[GGA-PBEsol] intermetallic Pt₂Pd₂Ni₅ (space group No. 12): polycrystalline longitudinal sound velocity = 5.130 km s⁻¹, aggregate shear-wave velocity VS = 2.588 km s⁻¹, Debye temperature from elastic wave velocities = 372.5 K
[HSE03] (100) intermetallic TiV₅ surface (space group No. 65), 10.8 Å thick: theoretical energy gap = 0.00 eV
[GGA-PBEsol] Ti6RuAlC4 (space group P-6m2), neutral Ru-on-Ti antisite (site 1 of 3), 48-atom cell: average DOS within approximately ±0.4 eV of the Fermi level = 0.405 states/eV per atom
[r²SCAN+SOC] Ca₂SnSe₄ (calcium tin selenide) (space group No. 55), (010) facet, 5.8 Å thick: valence band maximum below the vacuum level = 5.32 eV
[BEEF-vdW] Ba4Zn2In (space group R-3m), (10-11) surface, 14.6 Å film: work function φ = 2.56 eV
[r²SCAN] Ta₂MoAlN₂ (tantalum molybdenum aluminum nitride) (space group No. 11), neutral aluminum antisite on the tantalum site (site 2 of 2), 24-atom supercell: average DOS within approximately ±0.4 eV of the Fermi level = 0.236 states/eV per atom
[SevenNet-0 (machine-learned potential)] (010) LaSbP₂ surface (space group No. 8), 4.0 Å thick (remark: doubtful: the cells may differ in a second way, such as a distortion that only some of them made, so their differences needn't come from the stated change): specific surface energy = 0.56 J/m2
[HLE17] KAg₃F₆ (potassium silver fluoride) (space group No. 65): average DOS within approximately ±0.4 eV of the Fermi level = 0.432 states/eV per atom
[r²SCAN] Ag4CuIn (space group P4/mmm), (110) surface, 4.2 Å film (remark: doubtful): average DOS within approximately ±0.2 eV of the Fermi level = 0.384 states/eV per atom
[vdW-DF3-opt2] Hg8STe7 (space group Fmm2), Ag substituting for Hg (site 2 of 4), 1 in 16: substitution energy = 0.38 eV
[HISS] intermetallic SrZn₅ (space group No. 191), indium substitutional on zinc (6-fold site), site fraction 1/30: average DOS within approximately ±0.4 eV of the Fermi level = 0.307 states/eV per atom
[LDA] Zr6In2N (space group Fm-3m): average DOS within approximately ±0.2 eV of the Fermi level = 1.217 states/eV per atom
[HSE12s] Pt2Si3 (space group P63/mmc), Bi substituting for Si (6-fold site), 4.17% Bi: average DOS within approximately ±0.4 eV of the Fermi level = 0.253 states/eV per atom
[HISS+SOC] Sb₂OSSe (space group No. 12), two-dimensional structure, layer count 1: valence band maximum below the vacuum level = 5.88 eV
[TASK] (100) intermetallic MnFeAl₂ surface (space group No. 119), 7.2 Å thick: magnetic moment per atom = 1.48 Bohr magnetons per atom
[r²SCAN] PdNi2B (space group Cmcm): average DOS within approximately ±0.4 eV of the Fermi level = 0.684 states/eV per atom, Hill shear modulus = 62.61 GPa, aggregate Young's modulus Y (VRH) = 172.0 GPa, isotropic Poisson ratio (VRH) = 0.373, polycrystalline longitudinal sound velocity = 5.713 km s⁻¹, aggregate shear-wave velocity VS = 2.568 km s⁻¹
[HSE06] intermetallic MgIn₄Ga₄ (space group No. 139), neutral indium antisite on the gallium site, 27-atom supercell, referenced to the pure elements (remark: doubtful: it includes the strain energy of another functional's geometry): formation enthalpy = 0.19 eV
[MACE-MPA-0 (machine-learned potential)] Nb₃Mo₉S₆As₂Se₁₆ (space group No. 150), mid pair (remark: doubtful: it includes the strain energy of another functional's geometry): pair interaction energy E_int (negative values indicate attraction) = -0.267 eV
[r²SCAN] Ga₂Al₃O₈ (gallium aluminum oxide) (space group No. 12), (100) facet, 4.5 Å thick: work function φ = 6.63 eV
[r²SCAN] Ir₃PtNi₄Si₈ (iridium platinum nickel silicide) (space group No. 6), neutral iridium monovacancy (next to 4 Ir and 6 Si), 32-atom supercell, referenced to the pure elements: formation enthalpy = 1.94 eV
[LDA] RhTeBr (space group No. 11), two-dimensional structure, 2 layers thick: valence band maximum below the vacuum level = 5.93 eV
[GGA-PBEsol] Y₆In₂C (yttrium indium carbide) (space group No. 225), (111) facet, 22.4 Å thick: work function φ = 3.59 eV
[GGA-PBEsol] BaPtPdAl2 (space group Cmme), Rb substituting for Ba, 1 in 6: substitution energy = 1.89 eV
[rev-vdW-DF2] InSiTe₃ (space group No. 162), two-dimensional structure, 2 layers thick: valence band maximum below the vacuum level = 5.31 eV
[r²SCAN] (100) intermetallic Ti₂Bi surface (space group No. 139), 10.2 Å thick: work function φ = 3.99 eV
[HSE06] Ti5Ga2N3 (space group R-3m), neutral Ti vacancy (site 2 of 3), 40-atom cell, from the pure elements (remark: doubtful: it includes the strain energy of another functional's geometry): formation enthalpy = 3.27 eV
[HSE06] MgCd2ZnS4 (space group R3m), (11-20) surface, 8.0 Å film: theoretical lowest direct band-gap energy E_dir = 3.164 eV
[GGA-PBEsol] YVGe (yttrium vanadium germanide) (space group No. 129), (001) facet, 7.6 Å thick: specific surface energy = 0.95 J/m2
[HSE06] Sc₄Ir₂Si (scandium iridium silicide) (space group No. 166), (101̄1) facet, 15.4 Å thick: average DOS within approximately ±0.2 eV of the Fermi level = 0.511 states/eV per atom
[r²SCAN-L] SrIr₂Ge₂ (strontium iridium germanide) (space group No. 139): average DOS within approximately ±0.4 eV of the Fermi level = 0.276 states/eV per atom
[r²SCAN] intermetallic TaTiCo₃Ru₃ (space group No. 6): theoretical energy gap = 0.00 eV
[HSE06] (010) ordered Sc₀.₇₅Ga₀.₂₅N surface (space group No. 12), 4.7 Å thick: valence band maximum below the vacuum level = 4.05 eV